Simulation summary

When the etch step (*Si)SiBr3 + HBr(g) → *SiH + SiBr4(g) (HBr breaking the last Si-Si back bond) on Si(111), with one H on each top Si atom (1.15 nm² cell) is calculated with r²SCAN+rVV10, the product Si-H bond length (new bond) is 1.49 Å.